Calculated properties

formula & symmetry & system & theory & distance from Zn to each of its 2nd to 3rd closest Ga neighbors [angstrom] & k_stretch(Zn–Ga) for the 2nd–3rd closest Ga atoms to Zn [eV/Å²] & zinc–gallium separation for the 4th to 5th closest neighbouring gallium atoms [angstrom] & Zn–Ga stretching force constant for the 4th to 5th nearest Ga atoms [eV/Å²] \\
\hline
wurtzite GaN & P63mc & interstitial Zn, neutral & DFT (r2SCAN) & 2.37 & 7.4 & 2.58 & 3.4 \\